Zn at the coincidence interface of Mo(110) with two sheets of graphene (one solute atom per 1.12 nm², matched at 16:22 surface cells, rotated by 6.2°, graphene strained by -0.1% and -2.6%) was studied in r2SCAN+rVV10 (remark: not checked against measurements; an idealized interface, with no sites tried inside the graphene), where its free-surface segregation energy from a substitutional site in bulk Mo (negative if bound) (solute on the graphene fracture surface) equals 1.00 eV.

Within RPBE//rev-vdW-DF2, the reaction RhCp(CO)2(g) + 29/6 O3(g) → Rh(s) + 7 CO2(g) + 5/2 H2O(g) (remark: this method missed its lab check, putting depositions too far uphill) is found to have an electronic contribution to the reaction energy of -37.84 eV, a Gibbs free energy of reaction at 200 °C and 1 bar partial pressure of each gas of -39.74 eV, a Gibbs free energy of reaction at 300 °C and 1 bar partial pressure of each gas of -40.20 eV and a Gibbs free energy of reaction at 400 °C and 1 bar partial pressure of each gas of -40.64 eV.

Within r2SCAN meta-GGA, a •N≡Si2Ga dangling bond with an added H, near the interface of Si3N4 on polar-face Al0.25Ga0.75N (a-Si3N4, 1.4 Å from interface 1 on metal-polar Al0.25Ga0.75N(0001)) (remark: one site in one model; one charge is only metastable; the glass itself may hold the carrier; a lower structure may be missing; the defect moves or rebonds away from this site; the carrier is trapped on other atoms nearby; the same calculation in HSE06 missed its lab check) is found to have a +1/0 trap level above the Al0.25Ga0.75N valence band edge of 0.43 eV.

Within HSE06-D3(BJ)//r2SCAN+rVV10, the reaction Y* + CH3SH(g) → Y(SCH3)* + H* (on O) at a top Y atom (originally bonded to 5 O) on bare (111) facet of bixbyite-structured Y2O3 (simulation cell with a 1.94 nm² cross-section parallel to the surface) (remark: not checked against measurements; a state may be metastable) is found to have an energy change on ligand uptake of -2.16 eV.

a w-Al0.67Sc0.33N(0001) capacitor (Mo(110) electrodes, shorted, V = 0) (8 cation planes thick, ordered alloy with zigzag chains of the rarer cation, bcc Mo strained to fit the film, abrupt single-domain model, with 1/3 N removed and 1/3 O added for each outermost cation at its top interface, polarized away from the top interface, at the interface that the polarization points toward) was studied in r2SCAN+rVV10 (remark: not checked against measurements), where its Al(film)–Mo(electrode) contacts per unit interface area equals 19.3 per nm², its shortest Al(film)–Mo(electrode) distance equals 2.75 angstrom, its average contact length d_avg from aluminum in the film to molybdenum in the electrode equals 2.99 angstrom, its Sc(film)–Mo(electrode) contacts per unit interface area equals 15.7 per nm², its shortest Sc(film)–Mo(electrode) distance equals 2.76 angstrom and its average contact length d_avg from scandium in the film to molybdenum in the electrode equals 3.43 angstrom.

The reaction OH* + EtOH → OEt* + H2O (surface group's replacement) on α-cristobalite SiO2(101) surface with 4.9 single silanol groups/nm² (calculated in a cell of 1.63 square nanometers) was studied in transition-state theory on RPBE//r2SCAN+rVV10 (remark: not checked against measurements), where its log10(kf/s⁻¹) at 300 °C starting from the adsorbed pre-reaction complex equals -3.3 and its log10(kf/s⁻¹) at 400 °C starting from the adsorbed pre-reaction complex equals -1.0.

Within HSE06 hybrid DFT, an O vacancy near the interface of monoclinic-phase HfO2(001) on an amorphous SiO2 layer (2.0 angstroms inside the SiO2 (amorphous) from interface 1) (remark: one site in one model; shallow levels aren't counted; a nearby site is lower; a lower state of another sort isn't counted) is found to have a favoured charge state with the Fermi level at the valence band edge of monoclinic HfO2 of 2 e and a lowest-energy charge state with EF at the CBM of monoclinic HfO2 of 0.00 e.

Within HSE06 hybrid DFT, the Co–Ga complex (Co_i–Ga_Si) in Si (charge 0, spin 1, about C3v symmetry, nucleus: Si with 3 Si at 2.35 to 2.36 Å, 1 Ga at 2.45 Å and 1 Co at 2.72 Å, 2.72 Å from the atom with the most spin, mean of 3 alike) is found to have a ∫(ρ↑ − ρ↓) dV over the atom's Voronoi cell of -0.001 electrons, a s contribution to the site's PAW-sphere spin magnetisation of 0.003 electrons, a site-projected net spin of p character (PAW sphere) of -0.003 electrons and an integrated d spin density inside the atomic PAW sphere of 0.002 electrons.

Within r2SCAN on HSE06 geometries, Pd replacing Al (Pd_Al) in corundum (Al2O3) (charge -1, spin 1, about C3 symmetry, nucleus: O with 3 Al at 1.81 to 1.95 Å and 1 Pd at 2.18 Å, 2.18 Å from the atom with the most spin, mean of 6 alike) (remark: in a test radical the isotropic part was over 25% off the all-electron value) is found to have an isotropic hyperfine parameter a for ¹⁷O of -33.9 MHz and an A_dip(¹⁷O) (A∥ = A_iso + 2A_dip) of -9.50 MHz.

Within DD-RSH-CAM, Ni replacing Ba (Ni_Ba) in rhombohedral BaTiO3 (remark: this method missed its lab check) is found to have a highest stable charge state of 2 e.

Within r2SCAN meta-GGA, the Si–O complex (Si_As–O_As) in GaAs (charge 0, Cs symmetry, atom: the defect's Si, with 4 Ga as neighbours) is found to have a maximum eigenvalue of the atom's 3×3 on-site Hessian block (all other atoms frozen) of 14.5 eV/Å², a second-largest eigenvalue of the single-atom Hessian (all other atoms frozen) of 13.6 eV/Å² and an on-site force constant along the softest direction (all other atoms fixed) of 9.87 eV/Å².

Within r2SCAN-D4//ωB97X-D3(BJ), the gas-phase ion-pair formation e⁻ + Y(NH2)(NEtMe)2 → Y(NEtMe)2⁺ (rearranged) + NH2⁻ + e⁻ (remark: not checked against measurements) is found to have a thermochemical threshold Eth(0 K) of 8.26 eV.